Simulation summary

| formula | case | theory | O–N–Ge bond angle [deg] |
|---|---|---|---|
| c-In₂O₃ | nitrogen replacing oxygen neighboring germanium replacing indium, charge +3, C1 symmetry, atom: the defect's N, with 1 O and 1 Ge as neighbours | DFT (r2SCAN) | 101 |